DFT results

An O atom (neighbours Zn at 1.93 Å (which has 4 O), Zn at 1.93 Å (4 O), Zn at 1.93 Å (4 O)) in amorphous In-Ga-Zn-O (In:Ga:Zn = 2:1:3) (pristine, quenched model 2, 1 eV broadening, energies calibrated against the measured ZnO peak) was studied in r2SCAN with a full core hole (remark: such values missed their lab check; a learned potential made the glass), where its O K-edge absorption threshold (taken at a cross-section of 0.25 Mb) equals 531.61 eV, its O K-edge absorption centroid position in the 528–548 eV window equals 538.40 eV, its location of the 1st of 2 maxima in the O K-edge absorption cross-section equals 536.8 eV and its E<sub>peak</sub> (O K-edge XAS, 2nd of 2 peaks) equals 540.3 eV. An O atom (neighbours Zn at 1.94 Å (which has 4 O), Zn at 1.96 Å (4 O), Zn at 1.97 Å (4 O), In at 2.36 Å (6 O)) in amorphous In-Ga-Zn-O (In:Ga:Zn = 1:3:6) (pristine, quenched model 8, 1 eV broadening, energies calibrated against the measured ZnO peak) was studied in r2SCAN with half a core hole (remark: such values missed their lab check; a learned potential made the glass), where its O K-edge absorption threshold (taken at a cross-section of 0.25 Mb) equals 531.82 eV, its O K-edge absorption centroid position in the 528–548 eV window equals 538.77 eV, its location of the 1st of 3 maxima in the O K-edge absorption cross-section equals 535.3 eV, its E<sub>peak</sub> (O K-edge XAS, 2nd of 3 peaks) equals 538.4 eV and its photon energy at the 3rd of 3 O K-edge absorption maxima equals 544.2 eV. An O atom (neighbours Ga at 1.93 Å (which has 5 O), Ga at 1.99 Å (5 O), In at 2.26 Å (6 O), In at 2.27 Å (6 O); 1.67 Å from the defect) at an O vacancy (charge +2; the missing O was bonded to 3 Ga; nearest metals Ga at 1.6 Å, Ga at 2.1 Å, Ga at 2.7 Å, Ga at 2.7 Å and In at 3.2 Å) in a-InGaZnO<sub>4</sub> (cooling rate 3 K/ps) (broadened by 1 eV, energy scale aligned to the experimental peak of ZnO) was studied in r2SCAN with half a core hole (remark: such values missed their lab check; a learned potential made the glass; includes a lasting rearrangement of the glass), where its O K-edge absorption threshold (taken at a cross-section of 0.25 Mb) equals 532.14 eV, its O K-edge absorption centroid position in the 528–548 eV window equals 539.16 eV, its location of the 1st of 2 maxima in the O K-edge absorption cross-section equals 534.0 eV and its E<sub>peak</sub> (O K-edge XAS, 2nd of 2 peaks) equals 540.9 eV. Within r2SCAN with half a core hole, an O atom (of a hydroxyl; neighbours Zn at 1.88 Å (which has 4 O), In at 2.13 Å (5 O); H at 1.016 Å; 1.02 Å from the defect) at interstitial H (charge +1; as a hydroxyl; nearest metals Zn at 2.3 Å, In at 2.7 Å, Zn at 2.8 Å, In at 2.9 Å and Zn at 3.0 Å) in indium zinc oxide (amorphous, 1 In per 2 Zn) (broadened by 1 eV, energy scale aligned to the experimental peak of ZnO) (remark: such values missed their lab check; a learned potential made the glass; includes a lasting rearrangement of the glass) is found to have an O K-edge absorption threshold (taken at a cross-section of 0.25 Mb) of 532.62 eV, an O K-edge absorption centroid position in the 528–548 eV window of 540.20 eV, a location of the 1st of 3 maxima in the O K-edge absorption cross-section of 534.8 eV, an E<sub>peak</sub> (O K-edge XAS, 2nd of 3 peaks) of 541.0 eV and a photon energy at the 3rd of 3 O K-edge absorption maxima of 545.3 eV. An O atom (neighbours Ga at 1.85 Å (which has 4 O), Zn at 2.02 Å (4 O), Zn at 2.07 Å (4 O), Zn at 2.15 Å (5 O)) in gallium zinc oxide (amorphous, 1 Ga per 2 Zn) (pristine, quenched model 3, 1 eV broadening, energies calibrated against the measured ZnO peak) was studied in r2SCAN with a full core hole (remark: such values missed their lab check; a learned potential made the glass), where its O K-edge absorption threshold (taken at a cross-section of 0.25 Mb) equals 532.51 eV, its O K-edge absorption centroid position in the 528–548 eV window equals 538.56 eV, its location of the 1st of 3 maxima in the O K-edge absorption cross-section equals 534.5 eV, its E<sub>peak</sub> (O K-edge XAS, 2nd of 3 peaks) equals 543.0 eV and its photon energy at the 3rd of 3 O K-edge absorption maxima equals 546.7 eV. An O atom (neighbours In at 2.03 Å (which has 5 O), In at 2.12 Å (5 O), In at 2.17 Å (5 O); 2.7 Å from the defect) at an O vacancy (charge 0; the missing O was bonded to 3 In; nearest metals In at 1.7 Å, In at 2.1 Å, In at 2.5 Å, In at 3.1 Å and In at 3.1 Å) in amorphous In-Ga-Zn-O (In:Ga:Zn = 4:1:1) (broadened by 1 eV, energy scale aligned to the experimental peak of ZnO) was studied in LAK with a full core hole on r2SCAN geometries (remark: such values missed their lab check; a learned potential made the glass; it may ionize in a larger cell), where its O K-edge absorption threshold (taken at a cross-section of 0.25 Mb) equals 530.87 eV, its O K-edge absorption centroid position in the 528–548 eV window equals 538.32 eV, its location of the 1st of 4 maxima in the O K-edge absorption cross-section equals 532.6 eV, its E<sub>peak</sub> (O K-edge XAS, 2nd of 4 peaks) equals 535.9 eV, its photon energy at the 3rd of 4 O K-edge absorption maxima equals 538.1 eV and its E<sub>peak</sub> (O K-edge XAS, peak 4 of 4) equals 545.5 eV. Within r2SCAN with a full core hole, an O atom (neighbours In at 2.09 Å (which has 4 O), In at 2.17 Å (6 O), In at 2.24 Å (6 O), In at 2.31 Å (6 O)) in amorphous In-Zn oxide (In:Zn = 2:1) (defect-free, quenched sample 1, 1 eV broadening, energy scale calibrated to ZnO's measured peak) (remark: such values missed their lab check; a learned potential made the glass) is found to have an O K-edge absorption threshold (taken at a cross-section of 0.25 Mb) of 531.45 eV, an O K-edge absorption centroid position in the 528–548 eV window of 538.17 eV, a location of the 1st of 2 maxima in the O K-edge absorption cross-section of 533.3 eV and an E<sub>peak</sub> (O K-edge XAS, 2nd of 2 peaks) of 537.7 eV. An O atom (neighbours Zn at 2.06 Å (which has 3 O), In at 2.12 Å (5 O), In at 2.17 Å (5 O), In at 2.33 Å (6 O); 2.72 Å from the defect) at an O vacancy (charge 0; the missing O was bonded to 1 In and 3 Zn; nearest metals Zn at 1.6 Å, Zn at 1.8 Å, Zn at 1.8 Å, In at 2.6 Å and Zn at 3.1 Å) in indium zinc oxide (amorphous, 1 In per 3 Zn) (broadened by 1 eV, energy scale aligned to the experimental peak of ZnO) was studied in LAK with a full core hole on r2SCAN geometries (remark: such values missed their lab check; a learned potential made the glass), where its O K-edge absorption threshold (taken at a cross-section of 0.25 Mb) equals 531.17 eV, its O K-edge absorption centroid position in the 528–548 eV window equals 538.25 eV, its location of the 1st of 3 maxima in the O K-edge absorption cross-section equals 532.8 eV, its E<sub>peak</sub> (O K-edge XAS, 2nd of 3 peaks) equals 535.9 eV and its photon energy at the 3rd of 3 O K-edge absorption maxima equals 540.7 eV.